PBEsol predicts that a kink in the [011]-oriented step on the (100) surface of Ni in Fm-3m (from the unreconstructed (11 -2 1) vicinal surface, kink spacing 7.3 Å, terrace width 9.0 Å) (remark: the same calculation in r2SCAN+rVV10 missed its lab check) has an estimated mean kink–kink distance for noninteracting thermal kinks at T = 25 °C of 210 nm.